First-principles data

Q: What does DFT (r2SCAN) give for a 2Al+1Ga-backed N dangling-bond trap near Si₃N₄ on polar-face Al₀.₂₅Ga₀.₇₅N (0.8 Å into the Al0.25Ga0.75N from interface 2, the N face, (000-1), of Al0.25Ga0.75N against Si3N4, total charge 0, reaction: N• + H2 → N-H + H) (remark: one path at one site in one model; the released atom ends up bonded, not free; the H2 is bound to the site; not checked against measurements)?
A: The apparent reaction barrier measured from the isolated neutral dangling bond and gaseous H₂ is 0.35 eV and the reaction energy at infinite separation of reactants and products is -0.07 eV.